[r2SCAN+rVV10] (010)-oriented ordered Sn0.5Ge0.25Si0.25 surface (space group Cm), d_slab = 11.0 Å: electron work function = 4.20 eV
[PBEsol] (11-20)-oriented MgFeB4 surface (space group P6/mmm), d_slab = 9.0 Å: electron work function = 4.32 eV
[PBE] Ta6C2N (space group P312), (11-20) surface, 10.8 Å film: electron work function = 3.65 eV
[PBE] NbWO4 (space group Cm), two-dimensional (2D) nanosheet, 1-layer-thick film: electron work function = 7.23 eV
[r2SCAN] delta′-Ti2N (space group I41/amd), (100) surface, 10.3 Å film: electron work function = 3.25 eV
[LDA] CaBe2Ge2 (space group P4/nmm), (100) surface, 5.9 Å film: electron work function = 4.40 eV
[WC] Zr2Sn2S4Te3Se, two-dimensional (2D) nanosheet (remark: doubtful): electron work function = 5.46 eV
[PBE] (010)-oriented Pt2SSe2Te surface (space group Cm), d_slab = 7.6 Å: electron work function = 5.01 eV